InAl2P3 [Cc]
functional: DD-r²SCANH with spin-orbit coupling
calculated band gap E$_g$: 2.52 eV

GaSiO3 [P-31m]
functional: HSE06
calculated band gap E$_g$: 5.52 eV

hexagonal MgN$_2$Nb [P6$_3$/mmc, hexagonal]
functional: HSE06
calculated band gap E$_g$: 0.00 eV

triclinic O$_{48}$Sr$_{24}$VW$_7$ [P-1, triclinic]
functional: r²SCANh
calculated band gap E$_g$: 0.83 eV

hexagonal CdN$_2$Ti$_3$ [P6$_3$/mmc, hexagonal]
functional: r2SCAN
calculated band gap E$_g$: 0.00 eV

rhombohedral HgIn$_2$Se$_3$ [R3m, rhombohedral]
functional: HSE06
remark: without spin-orbit coupling
calculated band gap E$_g$: 0.07 eV

tetragonal CdP$_2$Si [I-42d, tetragonal]
functional: r²SCAN+rVV10
calculated band gap E$_g$: 1.53 eV
experiment: band gap = 2.21 eV (chalcopyrite)

Zn5SeS4 [R3m]
functional: G0W0 with spin-orbit coupling
calculated band gap E$_g$: 3.01 eV

tetragonal CdTe$_2$Zn [I-42d, tetragonal]
functional: HSE06
calculated band gap E$_g$: 1.88 eV

tetragonal CrV$_8$ [I4/mmm, tetragonal]
functional: r2SCAN
calculated band gap E$_g$: 0.00 eV

tetragonal Ga$_4$Sb$_2$SnTe [I-42m, tetragonal]
functional: G0W0 with spin-orbit coupling
calculated band gap E$_g$: 0.54 eV

orthorhombic BiGeO$_5$Y [Pbca, orthorhombic]
functional: HSE06
calculated band gap E$_g$: 4.85 eV